Computed values

Q: What does LDA give for monoclinic RbIBr in No. 8?
A: The calculated direct gap Eg,dir is 1.387 eV.

Q: What does DSH give for rhombohedral SrLa₂SnO₆ in No. 148?
A: The calculated direct gap Eg,dir is 6.978 eV.

Q: What does HSEsol give for monoclinic Pb₃As₂O₈ in No. 12?
A: The calculated direct gap Eg,dir is 4.435 eV.

Task: estimate the CAM-B3LYP result for orthorhombic ruthenium tetracarbonyl in No. 72.
Answer: calculated direct gap Eg,dir 5.818 eV

Q: What does TASK give for rhombohedral RaSnF₆ in No. 148?
A: The calculated direct gap Eg,dir is 7.784 eV.

Q: What does HSE06 give for Ba2MgBi2 in Cmc21 (-0.8% uniaxial strain along [010])?
A: The calculated direct gap Eg,dir is 0.935 eV.

Task: estimate the HSE06@PBE result for rhombohedral Tl₃AsS₃ in No. 160 ((0001) plane strained biaxially by -0.8%).
Answer: calculated direct gap Eg,dir 1.274 eV

Q: What does HSE06+D3 give for triclinic C₁₀H₁₄MgN₄O₈ in No. 2?
A: The calculated direct gap Eg,dir is 4.825 eV.

Q: What does WC give for trigonal TlAgPtF₆ in No. 149?
A: The calculated direct gap Eg,dir is 1.813 eV.

Q: What does r2SCAN give for orthorhombic BaPb₄Te₅ in No. 71?
A: The calculated direct gap Eg,dir is 1.551 eV.

Q: What does HSE06 give for rhombohedral TlIF₆ in No. 166?
A: The calculated direct gap Eg,dir is 4.835 eV, the harmonic average of the effective mass of holes over crystal directions is 3.946 m_0 and the median of the optical transition energies is 9.213 eV.

Task: estimate the HSE06 result for AuVO3 in R-3.
Answer: calculated direct gap Eg,dir 1.575 eV and median of the optical transition energies 5.439 eV

Task: estimate the evGW0@r2SCAN result for triclinic ordered In₀.₅Ga₀.₅BAs₂ in No. 1.
Answer: calculated direct gap Eg,dir 0.640 eV

Q: What does evGW0@r2SCAN give for orthorhombic Ag₂InF₅ in No. 63 ((010) plane strained biaxially by -0.5%)?
A: The calculated direct gap Eg,dir is 4.375 eV.

Q: What does HSE06+D3(BJ) give for triclinic C₁₀H₁₈Br₂N₄S₂Sn in No. 2 (P = 1 GPa)?
A: The calculated direct gap Eg,dir is 4.575 eV.

Q: What does MN15 give for CdMgS2 in I-42d (on the lattice of PbMgS2)?
A: The calculated direct gap Eg,dir is 3.675 eV.